First-principles data

crystal & space group & system & functional & remark & min. optical phonon freq. at Γ (imag. as negative) [cm^-1] \\
\hline
Cs2 F5 Pt1 & P4/mmm & - & PET-MAD-S 1.6 (machine-learned potential) & - & 51.00 \\
Ag2 Al1 Ba1 Se4 & I$\bar{4}$2m & - & PET-OMAD-S (machine-learned potential) & - & -49.62 \\
Fe3 Ir4 V1 & I4/mmm & - & PBEsol & not the ground state; doubtful: it relaxed to a cell whose proportions differ from the given one's by over 8% & 91.37 \\
Co1 Li2 Mg1 N2 & R3m & - & PET-OMat-S (machine-learned potential) & not the ground state & 207.3 \\
YLuIn2O6 & P-3m1 & - & MACE-MPA-0 (machine-learned potential) & - & -58.47 \\
SrGaSiH & P3m1 & +2.4% biaxial strain in the (10-10) plane, other dimensions held & PBEsol & - & 116.8 \\
As1 Ba1 Na1 & P$\bar{6}$2m & - & SevenNet-0 (machine-learned potential) & - & 53.96 \\
Ni4BPb & P4/mmm & - & optB88-vdW & - & 79.61 \\